Simulation summary

With PET-OMat-S (machine-learned potential), we obtain for MgZn2Al3 in Cmmm a B0 of 60 GPa.
With HSE, we obtain for LaYCuZn in F-43m a B0 of 56 GPa.
With PET-MAD-S 1.6 (machine-learned potential), we obtain for Ti2NbAu in P4/mmm a B0 of 137 GPa.
Calculations on CsAg2Cl2I in P21/m with HSE yield a B0 of 7 GPa.
With GGA-PBEsol, we obtain for PdAu2Zn2 in R-3m a B0 of 154 GPa.
With GGA-PBEsol, we obtain for PbSi5C6 in P-4m2 a B0 of 197 GPa.
Calculations on ScAl3Ga2N6 in P3m1 with MACE-MPA-0+D3(BJ) (machine-learned potential) yield a B0 of 172 GPa.
With HSE, we obtain for ordered Mo0.5W1.5Nb in P4/mmm a B0 of 273 GPa.
With r²SCAN, we obtain for Ba2TiTaO6 in Fm-3m a B0 of 179 GPa.
Calculations on Pd7In in I4/mmm with PET-MAD-S 1.6 (machine-learned potential) yield a B0 of 157 GPa.
With PET-OMat-S (machine-learned potential), we obtain for MnRhPtAu in Pmmm a B0 of 152 GPa.
Calculations on Cu2WBr6 in R-3 with r2SCAN+rVV10 yield a B0 of 24 GPa.
With SOGGA, we obtain for Mg7Sn in Fm-3m a B0 of 42 GPa.
With GGA-PBEsol, we obtain for GaAl4P5 in Imm2 a B0 of 87 GPa.
With GGA-PBEsol, we obtain for WMo2C3 in Cm a B0 of 385 GPa.
Calculations on Ti2PtRuSi2 in Pmn21 with GGA-PBEsol yield a B0 of 208 GPa.
With GGA-PBEsol, we obtain for ordered Ba0.25Sr0.75AgSb in C2/m a B0 of 48 GPa.
Calculations on Pd2Au2Zn in I4/mmm with GGA-PBEsol yield a B0 of 177 GPa.
Calculations on NbRhGe in F-43m with GGA-PBEsol yield a B0 of 193 GPa.
Calculations on ScGaAlN3 in Imm2 with GGA-PBEsol yield a B0 of 227 GPa.
With DFT-LDA, we obtain for Cs2SnCl4Br2 in I4/mmm a B0 of 19 GPa.
Calculations on InGa3Al2Sb6 in P3m1 with GGA-PBEsol yield a B0 of 50 GPa.
With GGA-PBEsol, we obtain for CrFe5Ir2N2 in I4/mmm (remark: doubtful) a B0 of 238 GPa.
With GGA-PBEsol, we obtain for Zn3GaAlSe6 in R3m a B0 of 57 GPa.